Computed values

hexagonal Ru [#194], in tension along [10-11], other stresses relaxed / r²SCAN / true tensile stress (at 10.6% tensile strain): 28.9 GPa / true tensile stress (at 11.2% tensile strain): 26.2 GPa / true tensile stress (at 12.5% tensile strain): -23.1 GPa
indium gallium oxide (amorphous, 1 In per 1 Ga), O atom (bonded to 2 In and 1 Ga; 2.43 Å from the defect) at an O vacancy holding one H (charge +1; as H on metal; the missing O was bonded to 2 In and 1 Ga; nearest metals Ga at 1.7 Å, In at 2.1 Å, In at 2.8 Å, Ga at 3.1 Å and Ga at 3.2 Å) / r²SCAN (remark: not checked against measurements; a learned potential made the glass; without the cell's charged background, about 0.2 eV higher per unit of positive charge; with the core hole its sign may differ) / initial-state O 1s binding-energy shift (relative to its element's mean in the defect-free film): 0.13 eV / initial-state O 1s binding-energy shift (relative to the same atom without the defect): 0.31 eV